Calculated properties

CoPt6In intermetallic (Pmmm), Ni(Co), 1-in-4 replacement / DFT-PBEsol / density of electronic states g(E) within roughly 0.4 eV on either side of the Fermi level 1.028 states/eV per atom / spin polarization P close to the Fermi level -0.54 % / M_tot per cell 1.916 Bohr magnetons / largest atomic spin magnetic moment 2.145 Bohr magnetons